DFT results

Calculations on Ru on the Al site (Ru(Al)) in AlN (charge -2, spin 3/2, about C3v symmetry, nucleus: Al with 4 N at 1.88 to 1.89 Å, 5.23 Å from the atom with the most spin) with PBEsol on HSE06 geometries yield a ²⁷Al nuclear quadrupole coupling constant (NQCC) of -0.23 MHz and a spin density integrated over the atom's Voronoi cell of 0.003 electrons. With r2SCAN on HSE06 geometries, we obtain for the F-F pair (F(O)–F(O)) in θ-Al₂O₃ (charge +1, spin 1/2, on the O site with 3 Al at a mean 1.83 Å and the O site with 3 Al at a mean 1.79 Å, about C1 symmetry, nucleus: Al with 2 O at 1.76 to 1.77 Å and 2 F at 1.85 to 1.90 Å, with the most spin) (remark: this charge is never the stable one) a ²⁷Al nuclear quadrupole coupling constant (NQCC) of 17.7 MHz and a spin density integrated over the atom's Voronoi cell of 0.327 electrons.